* heavily arsenic-doped ZnO (P63mc, 2.78% of the zinc replaced, 1.2×10²¹ dopant atoms/cm³), periodic array of neutral dopants, at the undoped r2SCAN lattice, site symmetry m, no spin-orbit coupling: TASK on r2SCAN geometries (remark: not checked against measurements; another form is close in energy, and other methods may prefer it) change in energy on doping of the lowest level arising from the conduction band edge splitting -1.889 eV, spectral weight of the lowest sublevel of the split CBM 10 %, change in energy on doping of the second-lowest level arising from the conduction band edge splitting 0.167 eV, fraction of conduction-band-edge spectral weight in the second lowest of the split levels 85 %
* InGaZnO4 (R3m) with Sb on 4% of the Zn sites (4.9×10²⁰ cm⁻³), crystal with Ga and Zn in separate layers, periodic array of neutral dopants, at the undoped r2SCAN lattice, site symmetry m, no spin-orbit coupling: DFT (r2SCAN) (remark: not checked against measurements) change in energy on doping of the lowest level arising from the conduction band edge splitting -0.719 eV, spectral weight of the lowest sublevel of the split CBM 32 %, change in energy on doping of the second-lowest level arising from the conduction band edge splitting 0.267 eV, fraction of conduction-band-edge spectral weight in the second lowest of the split levels 67 %
* γ-InSe in space group R3m with Ge on 2% of its In sites, N(Ge) = 3.4×10²⁰ cm⁻³, bulk layered crystal, periodic array of neutral dopants, site beside 3 Se and 1 In (in its layer's upper half, along z), at the undoped r2SCAN+rVV10 lattice, site symmetry 3m, no spin-orbit coupling: r2SCAN on r2SCAN+rVV10 geometries (remark: not checked against measurements; another form is close in energy, and other methods may prefer it; its carriers are neither clearly free nor bound; the conduction band edge is ill-defined) change in energy on doping of the lowest component of the split majority-spin conduction band edge -0.263 eV, spectral weight of the lowest-energy component of the split conduction band edge Ec for majority-spin electrons 54 %, energy shift upon doping of the second-lowest majority-spin level of the split conduction band minimum 0.220 eV, SW of the second-lowest conduction-band-edge sublevel, majority spin 45 %
* Sb-substituted InGaZnO4 (R3m, 11.1% of the Ga sublattice, 1.4×10²¹ cm⁻³), crystal with Ga and Zn in separate layers, periodic array of neutral dopants, at the undoped r2SCAN lattice, site symmetry m, no spin-orbit coupling: DFT (r2SCAN) (remark: not checked against measurements; another form is close in energy, and other methods may prefer it; the conduction band edge is ill-defined) change in energy on doping of the lowest level arising from the conduction band edge splitting -0.708 eV, spectral weight of the lowest sublevel of the split CBM 69 %, change in energy on doping of the second-lowest level arising from the conduction band edge splitting 0.961 eV, fraction of conduction-band-edge spectral weight in the second lowest of the split levels 30 %
* Sb-substituted InGaZnO4 (R3m, 25% of the Ga sublattice, 3.1×10²¹ cm⁻³), crystal with Ga and Zn in separate layers, periodic array of neutral dopants, at the undoped r2SCAN lattice, site symmetry m, no spin-orbit coupling: DFT (r2SCAN) (remark: not checked against measurements) change in energy on doping of the lowest level arising from the conduction band edge splitting -2.118 eV, spectral weight of the lowest sublevel of the split CBM 10 %, change in energy on doping of the second-lowest level arising from the conduction band edge splitting 0.929 eV, fraction of conduction-band-edge spectral weight in the second lowest of the split levels 63 %
* ZnTe (F-43m) with Ga on 3.12% of the Zn sites (5.6×10²⁰ cm⁻³), periodic array of neutral dopants, at the undoped r2SCAN+rVV10 lattice, no spin-orbit coupling: LAK on r2SCAN geometries (remark: not checked against measurements; the conduction band edge is ill-defined) dopant-induced shift of the lowest split conduction-band-edge level in the minority spin channel -0.313 eV, spectral weight of the lowest level of the split conduction band edge (minority spin) 31 %, energy shift on doping of the second-lowest component of the split conduction band minimum in the minority-spin channel 0.054 eV, CBM spectral weight in the second lowest of its split levels (minority spin) 66 %
* InSb (F-43m) with C on 6.25% of the In sites (9.0×10²⁰ cm⁻³), periodic array of neutral dopants, at the undoped r2SCAN+rVV10 lattice, no spin-orbit coupling: DFT (r2SCAN) (remark: not checked against measurements; its carriers are neither clearly free nor bound; the conduction band edge is ill-defined) change in energy on doping of the lowest level arising from the conduction band edge splitting -0.783 eV, spectral weight of the lowest sublevel of the split CBM 61 %, change in energy on doping of the second-lowest level arising from the conduction band edge splitting 1.036 eV, fraction of conduction-band-edge spectral weight in the second lowest of the split levels 34 %
* Pb-doped 4H-SiC (P6₃mc, 1.3×10²¹ cm⁻³, 2.78% of C sites substituted), periodic array of neutral dopants, site beside 4 Si (hexagonal), at the undoped r2SCAN lattice, site symmetry 3m, no spin-orbit coupling: TASK on r2SCAN geometries (remark: not checked against measurements; another form is close in energy, and other methods may prefer it) change in energy on doping of the lowest level arising from the conduction band edge splitting -0.116 eV, spectral weight of the lowest sublevel of the split CBM 78 %, change in energy on doping of the second-lowest level arising from the conduction band edge splitting 0.139 eV, fraction of conduction-band-edge spectral weight in the second lowest of the split levels 10 %
* GaAlAs2:S (P-4m2, 6.25% of As sites, [S] = 1.4×10²¹ cm⁻³), ordered alloy, periodic array of neutral dopants, at the undoped r2SCAN lattice, no spin-orbit coupling: TASK on r2SCAN geometries (remark: not checked against measurements) change in energy on doping of the lowest level arising from the conduction band edge splitting -0.237 eV, spectral weight of the lowest sublevel of the split CBM 48 %, change in energy on doping of the second-lowest level arising from the conduction band edge splitting -0.094 eV, fraction of conduction-band-edge spectral weight in the second lowest of the split levels 49 %
* Sb-substituted 2H-WS2 (P63/mmc, 2.08% of S replaced, N_Sb = 7.7×10²⁰ cm⁻³), bulk layered crystal, periodic array of neutral dopants, at the undoped r2SCAN+rVV10 lattice, no spin-orbit coupling: TASK on r2SCAN+rVV10 geometries (remark: not checked against measurements) change in energy on doping of the lowest level arising from the conduction band edge splitting -0.012 eV, spectral weight of the lowest sublevel of the split CBM 85 %, change in energy on doping of the second-lowest level arising from the conduction band edge splitting 0.082 eV, fraction of conduction-band-edge spectral weight in the second lowest of the split levels 10 %
* GaAlAs2:Zn (P-4m2, 12.5% of Ga sites, [Zn] = 1.4×10²¹ cm⁻³), ordered alloy, periodic array of neutral dopants, at the undoped r2SCAN lattice, no spin-orbit coupling: LAK on r2SCAN geometries (remark: not checked against measurements) change in energy on doping of the lowest level arising from the conduction band edge splitting 0.069 eV, spectral weight of the lowest sublevel of the split CBM 50 %, change in energy on doping of the second-lowest level arising from the conduction band edge splitting 0.286 eV, fraction of conduction-band-edge spectral weight in the second lowest of the split levels 45 %
* bulk GaP (F-43m) in which O substitutes for 6.25% of the P (N_O = 1.5×10²¹ cm⁻³), periodic array of neutral dopants, at the undoped r2SCAN lattice, no spin-orbit coupling: LAK on r2SCAN geometries (remark: not checked against measurements) change in energy on doping of the lowest level arising from the conduction band edge splitting -0.894 eV, spectral weight of the lowest sublevel of the split CBM 9 %, change in energy on doping of the second-lowest level arising from the conduction band edge splitting 0.102 eV, fraction of conduction-band-edge spectral weight in the second lowest of the split levels 86 %
* AlN (P63mc) with Sn on 6.25% of the Al sites (3.0×10²¹ cm⁻³), periodic array of neutral dopants, at the undoped r2SCAN lattice, no spin-orbit coupling: TASK on r2SCAN geometries (remark: not checked against measurements; its carriers are neither clearly free nor bound; the conduction band edge is ill-defined) dopant-induced shift of the lowest split conduction-band-edge level in the minority spin channel -1.484 eV, spectral weight of the lowest level of the split conduction band edge (minority spin) 46 %, energy shift on doping of the second-lowest component of the split conduction band minimum in the minority-spin channel 0.347 eV, CBM spectral weight in the second lowest of its split levels (minority spin) 40 %, third-lowest conduction band edge sublevel shift on doping (minority spin) 1.119 eV, spectral weight of the third-lowest CBM-derived level (minority spin) 8 %
* MgZnO2 (Pmc21) with Zr on 6.25% of the Zn sites (1.3×10²¹ cm⁻³), ordered alloy, periodic array of neutral dopants, at the undoped r2SCAN lattice, no spin-orbit coupling: LAK on r2SCAN geometries (remark: not checked against measurements; the conduction band edge is ill-defined) change in energy on doping of the lowest level arising from the conduction band edge splitting -0.417 eV, spectral weight of the lowest sublevel of the split CBM 66 %, change in energy on doping of the second-lowest level arising from the conduction band edge splitting 0.975 eV, fraction of conduction-band-edge spectral weight in the second lowest of the split levels 28 %
* F-substituted 2H-MoSe2 (P63/mmc, 1% of Se replaced, N_F = 3.2×10²⁰ cm⁻³), bulk layered crystal, periodic array of neutral dopants, at the undoped r2SCAN+rVV10 lattice, site symmetry m, no spin-orbit coupling: TASK on r2SCAN+rVV10 geometries (remark: not checked against measurements; another form is close in energy, and other methods may prefer it) change in energy on doping of the lowest component of the split majority-spin conduction band edge -0.005 eV, spectral weight of the lowest-energy component of the split conduction band edge Ec for majority-spin electrons 87 %, energy shift upon doping of the second-lowest majority-spin level of the split conduction band minimum 0.092 eV, SW of the second-lowest conduction-band-edge sublevel, majority spin 8 %
* bismuth-doped β-Ga2O3 (C2/m) at a doping level of 6.3×10²⁰ cm⁻³ (1.67% of the gallium sites), periodic array of neutral dopants, site beside 6 O, at the undoped r2SCAN lattice, no spin-orbit coupling: DFT (r2SCAN) (remark: not checked against measurements) change in energy on doping of the lowest level arising from the conduction band edge splitting -1.790 eV, spectral weight of the lowest sublevel of the split CBM 14 %, change in energy on doping of the second-lowest level arising from the conduction band edge splitting 0.177 eV, fraction of conduction-band-edge spectral weight in the second lowest of the split levels 85 %
* C-substituted 2H-WS2 (P63/mmc, 2.08% of S replaced, N_C = 7.7×10²⁰ cm⁻³), bulk layered crystal, periodic array of neutral dopants, at the undoped r2SCAN+rVV10 lattice, no spin-orbit coupling: HSE06 on r2SCAN+rVV10 geometries (remark: not checked against measurements) change in energy on doping of the lowest level arising from the conduction band edge splitting 0.031 eV, spectral weight of the lowest sublevel of the split CBM 61 %, change in energy on doping of the second-lowest level arising from the conduction band edge splitting 0.106 eV, fraction of conduction-band-edge spectral weight in the second lowest of the split levels 21 %, doping-induced shift of the third-lowest CBM sublevel 0.335 eV, percentage spectral weight of the third-lowest split CBM level 9 %
* C-doped InN (P63mc, 2.78% of In sites substituted, 8.9×10²⁰ cm⁻³), periodic array of neutral dopants, at the undoped r2SCAN lattice, site symmetry m, no spin-orbit coupling: TASK on r2SCAN geometries (remark: not checked against measurements; the conduction band edge is ill-defined) change in energy on doping of the lowest level arising from the conduction band edge splitting -0.302 eV, spectral weight of the lowest sublevel of the split CBM 25 %, change in energy on doping of the second-lowest level arising from the conduction band edge splitting -0.061 eV, fraction of conduction-band-edge spectral weight in the second lowest of the split levels 67 %
* diamond (Fd-3m) with Te on 3.12% of the C sites (5.5×10²¹ cm⁻³), periodic array of neutral dopants, at the undoped r2SCAN lattice, site symmetry 3m, no spin-orbit coupling: DFT (r2SCAN) (remark: not checked against measurements; another form is close in energy, and other methods may prefer it; its carriers are neither clearly free nor bound; the conduction band edge is ill-defined) change in energy on doping of the lowest level arising from the conduction band edge splitting -0.838 eV, spectral weight of the lowest sublevel of the split CBM 69 %, change in energy on doping of the second-lowest level arising from the conduction band edge splitting 0.192 eV, fraction of conduction-band-edge spectral weight in the second lowest of the split levels 20 %
* 2H-MoS2:Zr (P63/mmc, 12.5% Mo-site substitution, [Zr] = 2.3×10²¹ cm⁻³), bulk layered crystal, periodic array of neutral dopants, at the undoped r2SCAN+rVV10 lattice, no spin-orbit coupling: HSE06 on r2SCAN+rVV10 geometries (remark: not checked against measurements; its carriers are neither clearly free nor bound) change in energy on doping of the lowest level arising from the conduction band edge splitting 0.053 eV, spectral weight of the lowest sublevel of the split CBM 40 %, change in energy on doping of the second-lowest level arising from the conduction band edge splitting 0.116 eV, fraction of conduction-band-edge spectral weight in the second lowest of the split levels 27 %, doping-induced shift of the third-lowest CBM sublevel 0.219 eV, percentage spectral weight of the third-lowest split CBM level 18 %
* Cl-doped HfS2 (P3̅m1), 1.04% Cl_S, 3.1×10²⁰ cm⁻³, bulk layered crystal, periodic array of neutral dopants, at the undoped r2SCAN+rVV10 lattice, no spin-orbit coupling: r2SCAN on r2SCAN+rVV10 geometries (remark: not checked against measurements) change in energy on doping of the lowest level arising from the conduction band edge splitting -0.028 eV, spectral weight of the lowest sublevel of the split CBM 82 %, change in energy on doping of the second-lowest level arising from the conduction band edge splitting 0.097 eV, fraction of conduction-band-edge spectral weight in the second lowest of the split levels 17 %
* 2H-MoTe2:F (P63/mmc, 6.25% Te-site substitution, [F] = 1.6×10²¹ cm⁻³), bulk layered crystal, periodic array of neutral dopants, at the undoped r2SCAN+rVV10 lattice, site symmetry 3m, no spin-orbit coupling: r2SCAN on r2SCAN+rVV10 geometries (remark: not checked against measurements; another form is close in energy, and other methods may prefer it) change in energy on doping of the lowest component of the split majority-spin conduction band edge -1.199 eV, spectral weight of the lowest-energy component of the split conduction band edge Ec for majority-spin electrons 11 %, energy shift upon doping of the second-lowest majority-spin level of the split conduction band minimum 0.166 eV, SW of the second-lowest conduction-band-edge sublevel, majority spin 51 %, energy shift with doping of the third-lowest level split from the conduction band edge (majority spin) 0.432 eV, share of spectral weight in the third-lowest sublevel of the split CBM, majority spin 13 %
* N-substituted γ-InSe (R3m, 6.25% N on the Se site, 1.1×10²¹ cm⁻³), bulk layered crystal, periodic array of neutral dopants, site beside 3 In (in its layer's upper half, along z), at the undoped r2SCAN+rVV10 lattice, site symmetry 3m, no spin-orbit coupling: TASK on r2SCAN+rVV10 geometries (remark: not checked against measurements; another form is close in energy, and other methods may prefer it; its carriers are neither clearly free nor bound) change in energy on doping of the lowest component of the split majority-spin conduction band edge -0.219 eV, spectral weight of the lowest-energy component of the split conduction band edge Ec for majority-spin electrons 83 %, energy shift upon doping of the second-lowest majority-spin level of the split conduction band minimum 0.504 eV, SW of the second-lowest conduction-band-edge sublevel, majority spin 11 %
* Tl-doped 4H-SiC (P6₃mc, 1.3×10²¹ cm⁻³, 2.78% of Si sites substituted), periodic array of neutral dopants, site beside 4 C (hexagonal), at the undoped r2SCAN lattice, site symmetry 3m, no spin-orbit coupling: TASK on r2SCAN geometries (remark: not checked against measurements; another form is close in energy, and other methods may prefer it; its carriers are neither clearly free nor bound) dopant-induced shift of the lowest split conduction-band-edge level in the minority spin channel 0.072 eV, spectral weight of the lowest level of the split conduction band edge (minority spin) 80 %, energy shift on doping of the second-lowest component of the split conduction band minimum in the minority-spin channel 0.386 eV, CBM spectral weight in the second lowest of its split levels (minority spin) 15 %